Simulation summary

When TiNbRu₄Rh₂Al₄ (#12) is calculated with MACE-MPA-0 (machine-learned potential), the polycrystalline transverse sound velocity is 3.670 km s⁻¹ and the ΘD (elastic) is 503.2 K.

When Cd5HgS2Te4 (P3m1) is calculated with PET-OMat-S (machine-learned potential), the bulk modulus B0 is 38 GPa.

We ran RPA@r2SCAN on LiZrIrSn (#216) and found that its enthalpy of formation is -0.84 eV per atom.

We ran PET-MAD-S 1.6 (machine-learned potential) on Cd2SePo (I-42d) and found that its C44 is 17.25 GPa, its ω_max(Γ) of the simulation cell is 169.8 cm⁻¹, its νH is 0.362, its polycrystalline longitudinal sound velocity is 2.988 km s⁻¹, its polycrystalline transverse sound velocity is 1.390 km s⁻¹ and its ΘD (elastic) is 145.0 K.

We ran PET-OMAD-S (machine-learned potential) on Pd₄Al₃ (#71) and found that its enthalpy of formation is -0.74 eV per atom.

We ran r2SCAN on HfTa3CN3 (P3m1) and found that its enthalpy of formation is -1.24 eV per atom.

When HfPtGa₂ (#63) is calculated with rev-vdW-DF2 (remark: doubtful: it includes the strain energy of another functional's geometry), the enthalpy of formation is -0.73 eV per atom.

When Al₂C (#194) is calculated with r2SCAN+D3(BJ), the lowest ω_opt(Γ) (< 0 if imaginary) is 86.24 cm⁻¹.

When Co₃Si (#221) is calculated with PBEsol (remark: without LO-TO splitting), the highest-frequency Γ mode without LO–TO splitting is 351 cm⁻¹.

When Mg4ZnCdS6 (C2/m) (at 20 GPa) is calculated with LDA, the volume per atom is 14.7 Å^3/atom.

We ran r2SCAN on Mn4ZnSSeTe3 (Cm) (remark: not the ground state) and found that its volume per atom is 28.0 Å^3/atom.

We ran rVV10 on HfTeS₄ (#12) and found that its lowest ω_opt(Γ) (< 0 if imaginary) is 37.63 cm⁻¹.

We ran PET-OMat-S (machine-learned potential) on In2Ga3BP6 (Pmm2) and found that its volume per atom is 20.8 Å^3/atom.

We ran PET-OMat-S (machine-learned potential) on Cr3Si (Pm-3n) (-1.2% biaxial strain in the (110) plane) and found that its elastic strain energy is 5.091 meV atom⁻¹ and its average in-plane stress (σxx + σyy)/2 (tensile > 0) is -6.068 GPa.

We ran SG4 on CsKTe (#131) (remark: without LO-TO splitting) and found that its highest-frequency Γ mode without LO–TO splitting is 105 cm⁻¹.

When stannite Cu2HgSiTe4 (I-42m) is calculated with PBEsol (remark: doubtful: the gap is so narrow that the bands may be crossed or inverted), the calculated Eg is 0.05 eV.

We ran PET-OMAD-S (machine-learned potential) on ordered Mg₀.₅Cd₀.₅As₂ (#22) and found that its bulk modulus B0 is 38 GPa.

We ran PBEsol+SOC on Heusler Co2FeSn (Fm-3m) and found that its near-Fermi-level density of states (DOS, window half-width ≈ 0.2 eV) is 1.185 states/eV per atom, its largest on-site spin moment is 2.900 Bohr magnetons and its largest magnitude of the atomic orbital moment μL is 0.081 Bohr magnetons.

When Lu₂TeSeH₂ (#187) (1/1 superlattice) is calculated with LDA, the C33 is 195.0 GPa, the C44 is 84.09 GPa, the νH is 0.185, the polycrystalline longitudinal sound velocity is 4.451 km s⁻¹, the polycrystalline transverse sound velocity is 2.767 km s⁻¹ and the ΘD (elastic) is 362.8 K.

When Ba2Ga2TaNbO10 (P-1) is calculated with PBEsol, the enthalpy of formation is -2.68 eV per atom.

We ran PBEsol on InGa3As4 (Cm) and found that its volume per atom is 24.0 Å^3/atom.

When AgRbBi₂S₄ (#5) is calculated with r2SCAN, the lowest ω_opt(Γ) (< 0 if imaginary) is -45.14 cm⁻¹.

When Cu2CdPbS2Se2 (C2) (+2.4% shear strain between [010] and [100]) is calculated with PBEsol, the lowest ω_opt(Γ) (< 0 if imaginary) is 52.23 cm⁻¹.

We ran LDA on Pb₂TeSe₆ (#12) and found that its lowest ω_opt(Γ) (< 0 if imaginary) is -103.9 cm⁻¹.